Computed values

Mg2Pt6B (P4/mmm), neutral O interstitial, 36-atom cell by SCAN+rVV10 → DOS near EF (about ±0.4 eV) 0.542 states/eV per atom
titanium niobium carbide (TiNb5C3) (R3, rhombohedral), Vac_Nb^{0} defect (site 3 of 3), 36-atom host supercell, chemical potentials taken from the elemental phases by DFT-PBEsol → E_f 5.10 eV
Au2SnBi (Pmmn) by PET-OMAD-S (machine-learned potential) → VRH shear modulus G 20.82 GPa, aggregate Young's modulus Y (VRH) 57.76 GPa, Hill-averaged Poisson ratio 0.387, polycrystalline longitudinal elastic wave velocity vl 2.991 km s⁻¹, isotropic aggregate VS 1.284 km s⁻¹, θD from the mean sound velocity 150.3 K
Bi2Sb4SeTe8 (Cm, monoclinic) by PBEsol+D3 (remark: doubtful: it includes the strain energy of another functional's geometry) → E_f -0.16 eV atom⁻¹